Computed values

Rh_2 cluster on Mo(110) with a 1/2 ML (2×1) O overlayer in threefold hollows, putative global minimum, including any reaction with the surface by r²SCAN+rVV10 (remark: may include a change of the surface itself; it reacts with the surface, and a lower structure may well be missing) -> net atomic charge summed over the cluster, Bader method -0.81 e